Simulation summary

## silver zinc phosphate [P21/c]
r2SCAN with HSE06 band edges results
remark: only lower bounds
p type limit above valence band: 1.08 eV
n type limit below conduction band: 1.30 eV